DFT results

* Ra2GdNbO6 (space group Fm-3m): DFT-r2SCAN Curie temperature 0.87 K, mean field temperature 1.1 K, Curie Weiss temperature 1.1 K, magnon bandwidth 0.12 meV, spin wave stiffness 0.47 meV Å², exchange stiffness 0.01 pJ/m
* oxovanadium(IV) hydroxide (space group C2/c): r2SCAN+U+rVV10 Curie temperature 6.3 K, mean field temperature 13 K, Curie Weiss temperature 13 K, magnon bandwidth 15 meV, spin wave stiffness 7.8 meV Å², exchange stiffness 0.06 pJ/m